Simulation summary

formula & system & theory & remark & activation barrier from the adsorbed reactant [eV] & reverse activation barrier from the separately adsorbed products [eV] \\
\hline
dissociation of adsorbed COOH into adsorbed CO2 and H on O-precovered Ru(0001) (11.8 O atoms per nm²) & cell cross-section 1.02 nm^2 & rev-vdW-DF2 & this method missed its lab check on clean surfaces' barriers & 1.42 & 1.62 \\